First-principles data

[DFT-r2SCAN] monoclinic titanium pyrophosphate [P2₁/c, No. 14]: me* = 5.70 mₑ
[r2SCAN+rVV10] orthorhombic Ag1 F5 Se1 [Pnma, No. 62]: me* = 1.40 mₑ
[r2SCAN+rVV10] triclinic C₁₆H₁₃IN₂O [P1̄, No. 2]: me* = 20.00 mₑ
[r2SCAN+rVV10] cubic Cs2 I6 Se1 [Fm3̄m, No. 225]: me* = 0.25 mₑ
[r2SCAN+rVV10] monoclinic Br4 Cs2 F2 Th1 [C2/m, No. 12]: me* = 2.60 mₑ
[r2SCAN+U] Tl4MoF7 [C2/m]: me* = 1.00 mₑ
[r2SCAN+rVV10] orthorhombic sodium strontium arsenide (Na₄Sr₃As₄) [Immm, No. 71]: me* = 0.54 mₑ
[DFT-r2SCAN] RbCaH3 [Pm-3m]: me* = 0.53 mₑ
[DFT-r2SCAN] trigonal Cs1 Dy1 O8 Se2 [P3̄, No. 147]: me* = 0.63 mₑ
[DFT-r2SCAN] orthorhombic Na1 O4 Si1 Yb1 [Pnma, No. 62]: me* = 46.00 mₑ
[DFT-r2SCAN] cubic potassium sodium silver fluoride (K₂NaAgF₆) [Fm3̄m, No. 225]: me* = 3.10 mₑ
[r2SCAN+U+rVV10] Li5CrI8 [Cmmm]: me* = 2.40 mₑ
[r2SCAN+rVV10] monoclinic dioxygen monofluoride [Cm, No. 8]: me* = 2.10 mₑ
[r2SCAN+U] triclinic strontium titanium oxide (Sr₅Ti₅O₁₃) [P1̄, No. 2]: me* = 1.20 mₑ
[DFT-r2SCAN] monoclinic bismuth vanadium oxide (Bi₄V₂O₁₁) [C2, No. 5]: me* = 4.10 mₑ
[r2SCAN+rVV10] tetragonal I1 P1 Zn2 [I4̄2d, No. 122]: me* = 0.19 mₑ